| formula | space group | method | remark | E_f [eV per atom] |
|---|---|---|---|---|
| Al₃Pd₂ | P6₃/mmc | GGA-PBEsol | - | -0.56 |
| Hg₃La₃Sb₄ | I4̄3d | GGA-PBEsol | - | -0.65 |
| PbGeP₂ | I4̄2d | optB88-vdW | - | 0.11 |
| Bi₂Cu₄CoAu₅ | Cm | DFT-LDA | not the ground state; doubtful: it includes the strain energy of another functional's geometry | 0.18 |
| Zr4PbC2Se | P-6m2 | MACE-MPA-0 (machine-learned potential) | - | -0.94 |
| Ti6PtIn | Pm-3 | HSE | - | -0.41 |
| SrCaNi2Al6 | Amm2 | PET-OMat-S (machine-learned potential) | - | -0.36 |
| Cr₂InLuO₈ | P3̄m1 | MS-PBEl | - | -1.91 |
| Co2Rh2NiAg | Amm2 | GGA-PBEsol | - | 0.22 |
| ZrBiLaPbO₆ | R3 | HSE | - | -2.43 |
| Zn₄PbTe₅ | R3̄m | GGA-PBEsol | - | -0.19 |
| Au₂VTa₃ | P1 | PET-MAD-S 1.6 (machine-learned potential) | - | -0.07 |
| ReRa₂NaO₆ | Fm3̄m | HSE | - | -2.22 |
| Ga₈AsP₃Sb₄ | C2 | SOGGA11 | doubtful: it includes the strain energy of another functional's geometry | -0.15 |
| YIn2As3 | I4/mmm | MS-B86bl | doubtful: it includes the strain energy of another functional's geometry | -0.50 |
| manganese aluminum boride MAB phase | Cmmm | GGA-PBEsol | - | -0.54 |